DFT results

1. tetragonal AlPt2Ti [P4/mmm]: r2SCAN meta-GGA cell length a 2.852 Å, c-axis lattice parameter 7.261 Å, ρ 13.08 g/cm³, average nearest-neighbor distance 2.668 Å, minimum first-shell distance around Al 2.621 Å, maximum first-shell Al–neighbour separation r_max 2.852 Å